Computed values

Crystal & Space group & Case & Method & Remark & Result & experimental value \\
\hline
IrSi & P63/mmc & - & r2SCAN meta-GGA & - & ρ 12.18 g/cc; ⟨dNN⟩ 2.470 angstrom; lattice parameter a 3.573 angstrom; lattice constant c 5.433 angstrom; average of the 6 shortest interatomic distances from the Si site 2.470 angstrom & a = 3.963, c = 5.126 Å (high-temperature, InNi2 type); IrSi (MnP type, Pnma): density 13.067 g/cm³ (X-ray density) \\
orthorhombic RbHg2GaTe4 & #23 & on the lattice of RbHg2InTe4 & DFT-LDA & - & calculated electronic band gap 0.80 eV & - \\
tetragonal Na2MgSiS4 & #121 & - & DSH & - & calculated electronic band gap 4.98 eV & - \\
tetragonal aluminium sulfide & #109 & - & GW (G₀W₀@r2SCAN) & - & calculated electronic band gap 5.09 eV & Al2S3 (wurtzite): band gap 4.1 eV (298 K) \\
tetragonal tungsten(VI) oxide & #129 & +6.75% shear strain between [100] and [001] & DFT (PBEsol) & doubtful & harmonic mean of the directional hole effective masses 1.649 m0 & - \\
trigonal platinum tribromide & #150 & - & r2SCAN meta-GGA & - & ρ 6.557 g/cc; ⟨dNN⟩ 2.531 angstrom; lattice parameter a 6.465 angstrom; lattice constant c 9.126 angstrom; average of the 2 shortest interatomic distances from the Br site 2.564 angstrom & PtBr3 (R-3): density 6.504 g/cm³ \\
trigonal AgScSe2 & #156 & - & MGGAC & - & harmonic mean of the directional hole effective masses 0.429 m0 & - \\
tetragonal In3GaAs3P & #123 & +2.4% biaxial strain in the (001) plane, other dimensions held & HSE06 hybrid DFT & - & near-Fermi-level density of states (DOS, window half-width ≈ 0.2 eV) 0.453 states/eV per atom & - \\
tetragonal Mg2Cd2S2TeSe & #123 & - & DFT (PBEsol) & - & calculated electronic band gap 0.00 eV & - \\
Zr2RuPt3Si4 & P-4m2 & at 15 GPa & r2SCAN+rVV10 & - & near-Fermi-level density of states (DOS, window half-width ≈ 0.2 eV) 0.319 states/eV per atom & - \\
tetragonal PuGa & #139 & +1.5% uniaxial strain along [110] & DFT-LDA & doubtful: it relaxed to a cell whose proportions differ from the given one's by over 8% & near-Fermi-level density of states (DOS, window half-width ≈ 0.2 eV) 1.957 states/eV per atom; spin polarisation near the Fermi level 60.61 %; maximum local spin moment 4.627 μ_B; strain-induced change in total energy 1.356 meV/atom; applied uniaxial stress (σ > 0 for tension) 1.361 GPa & - \\
monoclinic GaAl2P3 & #9 & +2% uniaxial strain along [100], other dimensions held & DD-PBE0 & - & calculated electronic band gap 2.15 eV & - \\
rhombohedral thallium bismuth sulfide & #160 & - & HSE06 hybrid DFT & - & calculated smallest valence-to-conduction band gap at the same k-point 1.238 eV; harmonic mean of the directional hole effective masses 0.391 m0 & TlBiS2 (R-3m): band gap 0.4 eV \\
L12 FePd3 & #221 & at 7.5 GPa & HSEsol & - & net magnetization 1.14 μB per atom & FePd3 (Cu3Au type, Pm-3m) at ambient pressure: saturation moment per atom 1 μB (approximate value) \\
monoclinic Ta5S8 & #12 & at 4.5 GPa & rev-vdW-DF2 & - & calculated electronic band gap 0.00 eV & - \\
tetragonal WPt5 & #123 & on the lattice of CrPt5 & r2SCAN meta-GGA & - & isotropic shear modulus μ (Hill approximation) 95.11 GPa; Hill-averaged Young's modulus 258.9 GPa; elastic tensor component C11 456.1 GPa; elastic tensor component C12 199.5 GPa; elastic tensor component C13 264.2 GPa; elastic tensor component C33 433.2 GPa & - \\
AuCu2Li & I-4m2 & +2.4% biaxial strain in the (110) plane, other dimensions held & DFT (PBEsol) & - & near-Fermi-level density of states (DOS, window half-width ≈ 0.2 eV) 0.270 states/eV per atom; average Fermi velocity 9.651 10⁵ m/s; strain-induced change in total energy 11.45 meV/atom; average in-plane stress (σxx + σyy)/2 (tensile > 0) 5.556 GPa & - \\
tetragonal Sc2Ni9Ga & #123 & +2.4% biaxial strain in the (001) plane & DFT-LDA & - & near-Fermi-level density of states (DOS, window half-width ≈ 0.4 eV) 1.044 states/eV per atom; maximum local spin moment 0.000 μ_B; strain-induced change in total energy 6.815 meV/atom; average in-plane stress (σxx + σyy)/2 (tensile > 0) 3.862 GPa & - \\
orthorhombic CuAlSSe & #24 & +2% biaxial strain in the (010) plane & DFT (PBEsol) & doubtful: it relaxed to a cell whose proportions differ from the given one's by over 8% & average volume per atom 20.0 Å³/atom & - \\
tetragonal Fe6GaGe & #123 & +1.5% biaxial strain in the (001) plane & SevenNet-0 (machine-learned potential) & - & average volume per atom 12.2 Å³/atom & - \\
hexagonal PdCu15 & #187 & - & SevenNet-0 (machine-learned potential) & without LO-TO splitting & highest Γ-point phonon frequency 246 cm^-1 & - \\
monoclinic ordered Hf0.5Ti0.5Te2 & #13 & - & r2SCAN+rVV10 & - & near-Fermi-level density of states (DOS, window half-width ≈ 0.4 eV) 0.385 states/eV per atom & - \\
cubic AgPd2Zn & #225 & started as I4/mmm & r2SCAN meta-GGA & - & E_form -0.33 eV per atom & - \\
NaRhS2 & P-3m1 & - & r2SCAN meta-GGA & - & elastic tensor component C13 40.66 GPa; elastic tensor component C33 102.3 GPa; elastic tensor component C44 32.40 GPa; VRH Poisson's ratio 0.268; speed of sound (longitudinal, polycrystalline) 5.424 km/s; vt (polycrystal) 3.053 km/s & - \\